Calculated properties

near-interface Ge vacancy, SiO2 on relaxed (001) Si0.25Ge0.75, 3.3 Å inside the Si0.25Ge0.75 at interface 2, a site bonded to 3 Ge and 1 Si, Fermi level at Si0.25Ge0.75 VBM, with Ge as reservoir by HSE (remark: one site in one model; a nearby site is lower; a lower state of another sort isn't counted; not checked against measurements) => formation energy of the defect with charge q = 0 3.35 eV, formation energy of the defect with charge q = -1 3.47 eV, formation energy of the defect with charge q = -2 4.11 eV
O vacancy near the interface of HfO2/SiO2 on Si(001), 0.4 Å into the amorphous SiO2 from interface 3, the second interface of SiO2 with HfO2, at a site bonded to 2 Hf + 1 Si, Fermi level at the VBM of Si, against O2 molecules by HISS (remark: one site in one model; not converged with the cell's size; not checked against measurements) => formation energy of the defect with charge q = +2 5.99 eV
H_i near the SiO2/Al0.25Ga0.75N interfaces (polar faces of Al0.25Ga0.75N), 2.4 Å into the amorphous SiO2 from interface 1, the metal face, (0001), of Al0.25Ga0.75N against SiO2, bonded to 1 O at charge +1, bonded to 1 Al + 1 Si at charge -1, Fermi level at the VBM of Al0.25Ga0.75N, against H2 molecules by HSE (remark: one site in one model; not checked against measurements) => formation energy of the defect with charge q = +1 -2.65 eV
interstitial C near the interface of nitrided SiO2 on the polar faces of 4H-SiC, 5.6 Å into the amorphous SiO2 from interface 2, the C face, (000-1), of 4H-SiC against nitrided SiO2, bonded to 2 O + 1 Si at charge +2, bonded to 1 O + 2 Si at charge -2, Fermi level at the VBM of 4H-SiC, against graphite by HSE (remark: one site in one model; includes a wider rearrangement of the stack; its rebonding leaves an atom further out short of a bond; involves a charge that breaks a bond of the interface's own; not converged with the cell's size; not checked against measurements) => formation energy of the defect with charge q = -2 9.78 eV
O vacancy near the interface of amorphous HfO2 on monolayer WS2, site with bonds to 4 Hf in the amorphous HfO2 layer, 3.0 Å from interface 2, EF at the top of the monolayer WS2 valence band, with respect to O2 molecules by r²SCAN+rVV10 (remark: one site in one model; not checked against measurements) => formation energy of the defect with charge q = +1 4.61 eV, formation energy of the defect with charge q = 0 6.72 eV
interstitial In near the interface of amorphous HfO2 on amorphous InGaZn4O7, 2.7 Å into the amorphous HfO2 from interface 1, bonded to 5 O at charge +3, bonded to 2 Hf + 3 O at charge +1, Fermi level at the VBM of amorphous InGaZn4O7, against tetragonal In by r²SCAN (remark: one site in one model; not checked against measurements) => formation energy of the defect with charge q = +1 -0.67 eV
Fe on Ga's site near the interface of amorphous Al2O3 on amorphous InGa3Zn2O8, 0.4 Å into the amorphous InGa3Zn2O8 from interface 1, at a site bonded to 4 O, Fermi level at the VBM of amorphous InGa3Zn2O8, against bcc Fe and α-Ga by HSE (remark: one site in one model; a hybrid's energy for a metal is a doubtful reference; not checked against measurements) => formation energy of the defect with charge q = 0 0.63 eV, formation energy of the defect with charge q = -1 3.89 eV
CN adsorbed on Al/Co-terminated CoAl(110) precovered with 6.6 AlCl per nm², 0.91 nm² cell by RPBE//rev-vdW-DF2 (remark: the same calculation in rev-vdW-DF2 missed its lab check on clean surfaces; an adsorbed state may be short-lived) => formation energy (gas-phase references: CH4, NH3, H2) 2.55 eV, change in adsorption energy relative to the clean surface (positive = weaker binding) 0.32 eV
CH3CHCHC adsorbed on Pt(111) by r²SCAN+rVV10//rev-vdW-DF2 (remark: the same calculation in rev-vdW-DF2 missed its lab check) => formation energy ΔEf with respect to gaseous CH4 and H2 3.14 eV
CH2 adsorbed on the MeCp-precovered Ru(0001) surface (1.9 MeCp/nm²), surface cell area 1.59 nm² by RPBE//rev-vdW-DF2 (remark: the same calculation in rev-vdW-DF2 missed its lab check on clean surfaces) => formation energy ΔEf with respect to gaseous CH4 and H2 1.07 eV
O_i in a-Ga-Zn-O (Ga:Zn = 1:5), at a site where it sits at charge 0 as a peroxide ion, one O bonded to Zn at 2.02, 2.03 and 2.10 Å, the other O to Zn at 1.96 and 2.16 Å, EF at the CBM, referenced to ½O2 by r²SCAN (remark: a learned potential made the glass; not checked against measurements, and a related check on crystals missed; one site in one model; a lower form exists; includes a lasting rearrangement of the glass) => formation energy at charge -2 -1.20 eV
interstitial O atom close to the interface of amorphous SiO2 with single-layer MoS2, 0.2 Å into the monolayer MoS2 from interface 1, bonded to 1 S at charge 0, bonded to 1 S at charge -2, Fermi level at the VBM of monolayer MoS2, against O2 molecules by r²SCAN+rVV10 (remark: one site in one model; a charge may be bound only by the small cell; not checked against measurements) => formation energy of the defect with charge q = -1 1.15 eV
AlH(2,4-pentanedionato) on the Al-terminated (100) facet of NiAl, acac: acetylacetonate by rev-vdW-DF2 (remark: this method missed its lab check) => formation energy relative to Al(s), CH4(g), H2O(g) and H2(g) 1.09 eV
CH2OH adsorbed on the MeCp-precovered Rh(111) surface (1.9 MeCp/nm²), surface cell area 1.57 nm² by RPBE//rev-vdW-DF2 (remark: the same calculation in rev-vdW-DF2 missed its lab check on clean surfaces) => formation energy (gas-phase references: CH4, H2O, H2) 1.96 eV
Si vacancy near the SiO2/Si0.75Ge0.25(110) interface (Si0.75Ge0.25 strained to Si), 8.7 Å into the Si0.75Ge0.25 from interface 1, at a site bonded to 4 Si, Fermi level at the VBM of Si0.75Ge0.25, against Si by r²SCAN (remark: one site in one model; a nearby site is lower; a lower state of another sort isn't counted; not checked against measurements) => formation energy of the defect with charge q = +2 4.58 eV, formation energy of the defect with charge q = 0 3.83 eV, formation energy of the defect with charge q = -1 4.12 eV, formation energy of the defect with charge q = -2 4.53 eV
S_O near the interface of monolayer MoS2 capped with amorphous HfO2, 1.4 Å into the amorphous HfO2 from interface 2, at a site bonded to 3 Hf, Fermi level at the VBM of monolayer MoS2, against orthorhombic S8 and O2 molecules by HISS (remark: one site in one model; includes a wider rearrangement of the stack; its depth differs with its charge; not checked against measurements) => formation energy of the defect with charge q = +4 -2.85 eV
CH2CCHC adsorbed on the Al/Cu-terminated (101) surface of θ-CuAl2 by optB88-vdW//rev-vdW-DF2 (remark: the same calculation in rev-vdW-DF2 missed its lab check) => formation energy ΔEf with respect to gaseous CH4 and H2 5.44 eV
atomic H adsorbed on Ir(111) precovered with 3.7 N per nm², 1.61 nm² cell by r²SCAN+rVV10//rev-vdW-DF2 (remark: the same calculation in rev-vdW-DF2 missed its lab check on clean surfaces) => reaction energy of formation from gaseous H2 -0.61 eV
TaI adsorbed on Al-terminated Al3Ta(110) precovered with 9.3 C per nm², surface cell area 1.4 nm² by rev-vdW-DF2 (remark: this method missed its lab check on clean surfaces; the surface itself rearranges; the layer rearranges into a lower form than its reference; the layer has a lower arrangement that the search missed; the search may have missed a lower arrangement of the layer; may include a further rebuilding of the surface) => E_form (ref. Ta(s), HI(g), H2(g)) -2.43 eV, change in adsorption energy relative to the clean surface (positive = weaker binding) -2.19 eV
interstitial In near the interface of amorphous SiO2 on amorphous InGaZnO4 (model 2), 2.3 Å into the amorphous InGaZnO4 from interface 1, bonded to 4 O at charge +3, Fermi level at the VBM of amorphous InGaZnO4, against tetragonal In by r²SCAN (remark: one site in one model; includes a wider rearrangement of the stack; the defect moves or rebonds away from this site; not converged with the cell's size; an unsure charge correction; not checked against measurements) => formation energy of the defect with charge q = +3 -4.86 eV
SiHI2 on Si-terminated NbSi2(10-12) with 7.8 preadsorbed CH3 per nm², surface cell area 1.53 nm² by r²SCAN+rVV10//rev-vdW-DF2 (remark: the same calculation in rev-vdW-DF2 missed its lab check on clean surfaces; the surface itself rearranges; the layer rearranges into a higher form than its reference, and a lower one may exist; an adsorbate has partly split; may include a further rebuilding of the surface) => formation energy (gas-phase references: HI, SiH4, H2) -1.72 eV
O interstitial near the amorphous HfO2/amorphous Al2O3 interface, site 1.8 Å deep on the a-HfO2 side of interface 1, coordination 2 Al + 1 O for q = +2, 4 Al for q = -2, EF at the a-HfO2 VBM, chemical potential from molecular O2 by HISS (remark: one site in one model; its depth differs with its charge; not checked against measurements) => formation energy of the defect with charge q = +1 -0.14 eV
CH2 adsorbed on Si-terminated MnP-type RhSi(011) (axes b < a < c) precovered with 8.8 CH3 per nm², surface cell area 1.58 nm² by RPBE//rev-vdW-DF2 (remark: the same calculation in rev-vdW-DF2 missed its lab check on clean surfaces; the layer has a lower arrangement that the search missed; the search may have missed a lower arrangement of the layer) => formation energy ΔEf with respect to gaseous CH4 and H2 2.36 eV
F on O's site in amorphous Ga-Zn oxide (Ga:Zn = 5:1), at an O site originally bonded to Ga at 1.84 Å, Ga at 1.88 Å, Ga at 1.90 Å, Fermi level at the conduction band minimum, against ½F2 and ½O2 by r²SCAN (remark: a learned potential made the glass; not checked against measurements; one site in one model; includes a lasting rearrangement of the glass) => formation energy at charge -1 0.53 eV
CH2CCH adsorbed on Al/Cu-terminated η2-CuAl(001) (axes b < c < a) by rev-vdW-DF2 (remark: this method missed its lab check) => formation energy ΔEf with respect to gaseous CH4 and H2 3.37 eV
F_i in a-Ga-Zn-O (Ga:Zn = 1:2), mean over sites, EF = E_CBM, vs. ½F2 by r²SCAN (remark: a learned potential made the glass; not checked against measurements) => formation energy at charge -1 -3.53 eV
interstitial O in amorphous In-Ga-Zn-O with an In:Ga:Zn atomic ratio of 1:2:1, at a site where it rests at charge 0 as a peroxide ion, with O bonded to Ga at 1.93 Å, Zn at 1.99 Å, and O bonded to Ga at 1.84 Å, Fermi level at the conduction band minimum, against ½O2 by r²SCAN (remark: a learned potential made the glass; not checked against measurements, and a related check on crystals missed; one site in one model) => formation energy at charge 0 0.71 eV, formation energy at charge -2 -1.33 eV
H_i near the Al2SiO5/GaN(0001) interface, 3.9 Å into the GaN from interface 1, the Ga face, (0001), of GaN against Al2SiO5, bonded to 1 N at charge +1, bonded to 3 Ga at charge -1, Fermi level at the VBM of GaN, against H2 molecules by HSE (remark: one site in one model; not checked against measurements) => formation energy of the defect with charge q = +1 -0.76 eV
SiH3SiHSiH3 adsorbed on Si-terminated PtSi(011) (axes b < a < c) precovered with 3.8 CH3 per nm², 1.58 nm² cell by rev-vdW-DF2 (remark: this method missed its lab check on clean surfaces) => formation energy ΔEf with respect to gaseous SiH4 and H2 -1.07 eV, change in adsorption energy relative to the clean surface (positive = weaker binding) 0.09 eV
O interstitial near the amorphous La2O3/amorphous SiO2 interface, site 3.2 Å deep on the a-La2O3 side of interface 1, coordination 4 La + 1 O for q = +2, 4 La for q = -2, EF at the a-La2O3 VBM, chemical potential from molecular O2 by HSE (remark: one site in one model; includes a wider rearrangement of the stack; the defect moves or rebonds away from this site; not converged with the cell's size; its depth differs with its charge; not checked against measurements) => formation energy of the defect with charge q = -2 3.02 eV
O interstitial near the amorphous HfO2/amorphous InGaZnO4 interface, 1.1 Å into the amorphous InGaZnO4 from interface 1, bonded to 1 Hf + 1 O + 1 Zn at charge +2, bonded to 2 In + 1 Zn at charge -2, Fermi level at the VBM of amorphous InGaZnO4, against O2 molecules by HSE (remark: one site in one model; includes a wider rearrangement of the stack; not checked against measurements) => formation energy of the defect with charge q = +1 -0.33 eV
O_i in a-In-Ga-O (In:Ga = 1:1), at a site where it rests at charge 0 as a peroxide ion, with O bonded to Ga at 1.89 Å, In at 2.21 Å, and O bonded to In at 2.15 Å, Ga at 2.27 Å, In at 2.37 Å, Fermi level at the conduction band minimum, against ½O2 by r²SCAN (remark: a learned potential made the glass; not checked against measurements, and a related check on crystals missed; one site in one model) => formation energy at charge -2 -0.90 eV